Simulation summary

MgNbI₄ in No. 166, same cell size and shape as MgVI₄ by r²SCAN+D3(BJ) -> mean nearest-neighbour distance 2.907 Å, mean Nb-site bond distance (CN = 6) 2.905 Å
TiNbAl₄ in No. 38 by DFT-HSE06 -> volume per atom 15.8 A^3/atom
Fe₂Co₃Ge in No. 164 by PBEsol+DMFT -> largest screened d-shell local moment in the paramagnetic phase 2.580 μB, largest instantaneous d-shell magnetic moment 2.781 μB
BTe in P-3m1 by r²SCAN+D3(BJ) (remark: without LO-TO splitting) -> ω_max(Γ) 1000 1/cm
IrPtNi₂Ge₂ in No. 99 by PET-OMat-S (machine-learned potential) (remark: without LO-TO splitting) -> ω_max(Γ) 282 1/cm
Cu₄S₃O in No. 121, at 5 GPa by DFT (LDA) -> electronic density of states near the Fermi level (within about 0.2 eV) 0.403 states/eV per atom
Mg₃ZnSi₂O₈ in No. 8, uniaxially strained by +2% along [001] by MACE-MPA-0 (machine-learned potential) -> strain energy E_s 3.039 meV per atom, stress along the uniaxial loading direction (positive for tension) 5.301 GPa
scheelite-type BaMoO₄, +2.4% [100] uniaxial strain, lateral dimensions fixed by DFT-r2SCAN -> strain energy E_s 2.828 meV per atom, stress along the uniaxial loading direction (positive for tension) 2.209 GPa